First-principles data

formula; space group; method; mean Bader basin volume (Ag) [Å³]; mean Bader basin volume (Ca) [Å³]; mean Bader basin volume (In) [Å³]; mean Bader basin volume (F) [Å³]
CaAg2InF8; P2/m; r2SCAN; 16.2; 11.6; 11.1; 13.1